{"formula": "Ir_3/GaN(10-10) (clean surface)", "case": "lowest-lying isomer found, unreacted with the support", "xc": "rev-vdW-DF2", "remark": "the same calculation in r2SCAN+rVV10 missed its lab check", "binding energy per atom against isolated adatoms (positive if bound) [eV]": 1.45, "energy to detach one atom as an isolated adatom [eV]": 2.18, "energy per atom relative to the bulk metal [eV]": 2.30, "binding energy per atom against free atoms (positive if bound) [eV]": 5.41}